Computed values

We ran r²SCAN on AlB2-type B<sub>2</sub>Zr (-2.4% biaxial strain in the (11-20) plane, other dimensions held) and found that its lowest zone-center optical phonon frequency (negative if imaginary) is 477.1 cm⁻¹, its total EPC strength λ is 0.119 and its electron mean free path λ (300 K) is 55.48 nm.